DFT results

PbSnF6 (R-3, No. 148); r²SCAN; density: 6.78 g/cm³; cohesive energy: 4.10 eV/atom